DFT results

reaction Ti(N(CH3)2)2* → Ti(N(CH3)2)* + N(CH3)2* on Si/Ti-terminated Ti5Si3(0001) | rev-vdW-DF2 (remark: the program warned about an electronic state) | titanium-nitrogen distance in the activated complex (bond being broken): 3.41 angstrom | ν_imag of the transition state (magnitude, slab frozen): 29 cm⁻¹ | zero-point energy contribution to the forward activation barrier: 0.03 eV
the reaction Ti(N(CH3)2)Cl2* → TiCl2* + N(CH3)2* on Si/Ti-terminated C54-TiSi2(131) (axes a < b < c) | rev-vdW-DF2 | titanium-nitrogen distance in the activated complex (bond being broken): 2.90 angstrom | ν_imag of the transition state (magnitude, slab frozen): 60 cm⁻¹ | Bader charge on the adsorbate in the transition state (net): -0.73 e | zero-point energy contribution to the forward activation barrier: 0.01 eV
the reaction Ti(N(CH3)2)3* → Ti(N(CH3)2)2* + N(CH3)2* on Si-terminated TiSi(210) (axes b < c < a) | rev-vdW-DF2 | titanium-nitrogen distance in the activated complex (bond being broken): 3.58 angstrom | ν_imag of the transition state (magnitude, slab frozen): 50 cm⁻¹ | Bader charge on the adsorbate in the transition state (net): -0.13 e | zero-point energy contribution to the forward activation barrier: -0.06 eV
reaction Ti(N(CH3)2)2(NH2)* → Ti(N(CH3)2)(NH2)* + N(CH3)2* on N/Ti-terminated TiN(100) | rev-vdW-DF2 | titanium-nitrogen distance in the activated complex (bond being broken): 3.34 angstrom | ν_imag of the transition state (magnitude, slab frozen): 150 cm⁻¹ | Bader charge on the adsorbate in the transition state (net): -0.54 e | zero-point energy contribution to the forward activation barrier: -0.01 eV
elementary step *Ti(N(CH3)2)4 → *Ti(N(CH3)2)3 + *N(CH3)2 over the Al-terminated Al3Ti (110) facet | rev-vdW-DF2 (remark: the barrier may be too low, as DFT didn't follow the whole path) | titanium-nitrogen distance in the activated complex (bond being broken): 3.17 angstrom | ν_imag of the transition state (magnitude, slab frozen): 44 cm⁻¹ | Bader charge on the adsorbate in the transition state (net): -0.83 e | zero-point energy contribution to the forward activation barrier: -0.06 eV